DD-PBE0 run on N on O's site in amorphous Ga-Zn oxide (Ga:Zn = 1:1), at an O site originally bonded to Ga at 1.86 Å, Ga at 1.87 Å, Zn at 1.93 Å, Fermi level at the conduction band minimum, against ½N2 and ½O2 (remark: a learned potential made the glass; not checked against measurements, and a related check on crystals missed; one site in one model) finished: formation energy (charge +1) = 7.26 eV, formation energy (charge -1) = 2.83 eV
RPBE run on Ag impurity at the fcc Rh Σ9 (221)[1-10] symmetric tilt GB, 1.15 at/nm² of solute (remark: the same calculation in r2SCAN missed its lab check) finished: segregation energy from its most stable site in bulk Rh (negative if bound) (most stable site) = -0.32 eV
HSE06 on r2SCAN geometries run on amorphous In-Ga-Zn oxide (In:Ga:Zn = 2:1:3), O atom (bonded to 4 Zn; 3.06 Å from the defect) at an O vacancy (charge 0; the missing O was bonded to 1 Ga and 3 Zn; nearest metals Ga at 1.6 Å, Zn at 1.7 Å, Zn at 1.9 Å, Zn at 2.4 Å and Zn at 3.4 Å) (remark: such values missed their lab check; a learned potential made the glass) finished: quadrupole coupling C_Q of ¹⁷O = -2.63 MHz
r2SCAN+rVV10 run on alpha-cristobalite SiO2 (101) surface carrying 4.9 × 10¹⁴ single silanols/cm², band of the skeletal bend at O bonded to C and Hf (mixed with the skeletal bend at Hf bonded to five O; rock of CH3 bonded to C; 2 modes per cell) at the reacting site after the step O-H* + Hf(OEt)4 → O-Hf(OEt)3* + EtOH, in-plane cell area of 1.6 nm² (remark: the product may have lower forms) finished: share of the named motion in the band = 34 %
HSE06 run on cubic zinc(II) sulfide, Al-vacancy pair (Al_Zn–V_S), lowest formation energy configuration for each q (remark: the pair may not be bound; not checked against measurements) finished: transition level above the valence band top at a hydrostatic volume change of -1.5% (+3/+1) = 1.005 eV, transition level above the valence band top at a hydrostatic volume change of +1.5% (+3/+1) = 1.258 eV, transition level above the valence band top at -2% biaxial strain in the (001) plane in the most favourable orientation (+3/+1) = 0.901 eV, transition level above the valence band top at +2% biaxial strain in the (001) plane in the most favourable orientation (+3/+1) = 1.162 eV, transition level above the valence band top at -1% strain under uniaxial stress along [110] in the most favourable orientation (+3/+1) = 1.033 eV, transition level above the valence band top at +1% strain under uniaxial stress along [110] in the most favourable orientation (+3/+1) = 1.139 eV
HSE06 (partly with r2SCAN force constants) + T-matrix and Boltzmann transport run on boron nitride (BN) in F-43m, Si in an interstitial position (Si_i), 1E20 defects/cc, defect charge +2, free-carrier scattering off (remark: the same calculation in r2SCAN missed its lab check on dopants that give free carriers; the defect's scattering is probably a little low; from a small supercell, whose images affect the defect strongly) finished: reduction of the lattice thermal conductivity at 300 K = 75 %, added thermal resistivity at 300 K = 3.2 m K/kW
r²SCAN run on amorphous phase of In-Ga-Zn-O with 5:1:6 cation stoichiometry, O atom (bonded to 1 In, 1 Ga and 1 Zn; 3.73 Å from the defect) at an O vacancy (charge +2; the missing O was bonded to 2 In and 2 Zn; nearest metals Zn at 2.2 Å, In at 2.2 Å, Zn at 2.6 Å, In at 2.6 Å and Ga at 3.3 Å) (remark: not checked against measurements; a learned potential made the glass; without the cell's charged background, about 0.2 eV higher per unit of positive charge; with the core hole its sign may differ) finished: initial-state O 1s binding-energy shift (relative to its element's mean in the defect-free film) = -0.08 eV, initial-state O 1s binding-energy shift (relative to the same atom without the defect) = 0.05 eV
r2SCAN on HSE06 geometries run on β-trisilicon tetranitride, vanadium on the Si site, charge -2, spin 3/2, about Cs symmetry, nucleus: Si with 4 N at 1.65 to 1.77 Å, 3.0 Å from the atom with the most spin, mean of 2 alike finished: net spin on the atom (in its Voronoi cell) = 0.018 electrons
RPBE ΔSCF on r2SCAN+rVV10 geometries run on bare Cu(111), C atom (in C4CoO4; bonded to O and Co; one of 2 alike) of reacted Co2(CO)8 (split into 2 × C4CoO4 (on Cu)), coverage 1.14 per nm² (remark: not checked against measurements; other products may be lower) finished: core-level C 1s binding-energy shift (relative to C bonded to O and Co in gaseous Co2(CO)8, a mean over 6 such atoms, after adding the adsorbate-free surface's work function) = -2.31 eV
r2SCAN+rVV10 run on initially bare Si0.5Ge0.5(100)-p(2×2) with buckled dimers after adsorption of 19.6 O per nm², surface area of 1.23 nm² per cell (remark: a rebuilt layer, which a real surface needn't reach; one random arrangement of the alloy; this method missed its lab check on level shifts) finished: highest occupied level of the slab's upper half (relative to vacuum) = -5.06 eV, lowest unoccupied level of the slab's upper half (relative to vacuum) = -4.45 eV
binary-encounter-Bethe (BEB) theory on G0W0 levels//ωB97X-D3(BJ) run on gaseous IrMeF3, name: trifluoro(methyl)iridium (remark: not checked against measurements; a ground state's spin is unsure) finished: peak total electron-impact ionization cross section = 11.8 Å², electron energy at the peak of the ionization cross section = 97 eV
HSE06 run on m-hafnium dioxide, N-Cu pair (N_O–Cu_i), charge -1, spin 1/2, on the O site with 4 Hf at a mean 2.20 Å, about C1 symmetry, nucleus: Hf with 7 O at 2.03 to 2.29 Å, 4.3 Å from the atom with the most spin (remark: this charge is never the stable one) finished: net spin on the atom (in its Voronoi cell) = 0.016 electrons, net s spin on the atom (in its PAW sphere) = 0.001 electrons, net p spin on the atom (in its PAW sphere) = 0.001 electrons, net d spin on the atom (in its PAW sphere) = 0.015 electrons
PBEsol on rescaled r2SCAN geometries run on single F atom inserted into amorphous Ta50C25N25, in one cell, at the highest saddle of the easiest endless path, with nearby atoms Ta 2.10, Ta 2.16, N 2.23, N 2.25, Ta 2.40, Ta 2.57 Å away, without zero-point energy (remark: not checked against measurements; a site's energy may be too low, if the glass itself settled; a most stable site has a host atom moved to another place, and a lower one may have been missed; an unconverged hop may be higher; for H in metallic glasses such barriers are mostly above the measured ones; a learned potential made the glass) finished: activation energy of diffusion = 3.45 eV
RPBE ΔSCF on r2SCAN+rVV10 geometries run on clean (110) surface of tantalum, C atom (in C5H5; bonded to H and 2 C, and to Ta of the surface) of the adsorbed product of the step RuCp2 → Ru(C5H5)* + C5H5*, surface coverage 0.81 nm⁻² (remark: its lab check passed, but had no case like this; the product may have lower forms) finished: core-level C 1s binding energy (from the Fermi level, calibrated to one measured line) = 283.90 eV
harmonic transition-state theory on rev-vdW-DF2 run on the reaction AlCl3* → AlCl2* + Cl* on Al-terminated Al3Ti(110) precovered with 6.4 I per nm², 1.4 nm² cell (remark: this method missed its lab check on clean surfaces' barriers; an adsorbed state may be short-lived; the layer has a lower arrangement that the search missed; the saddle has no imaginary mode on a rigid slab; getting through the layer probably has a higher barrier; the saddle is mainly another motion than the bond's breaking; may be too fast, as any rise to the separated fragments isn't counted) finished: log10 of the forward rate constant in s⁻¹ (200 °C) = -3.2, log10 of the forward rate constant in s⁻¹ (300 °C) = -0.6, log10 of the forward rate constant in s⁻¹ (400 °C) = 1.2
r2SCAN+rVV10 run on polar orthorhombic (Pca21) ZrO2 with Ca on 6.25% of the cation sites and compensating vacancies on 3.12% of the O sites, (001) film at +2% biaxial strain, one quasi-random Zr30Ca2O62 cell, single domain, axis 1 the long one and 3 along the polarization as counted from fluorite (remark: the polar phase is strongly distorted) finished: clamped-ion elastic constant C33 = 411 GPa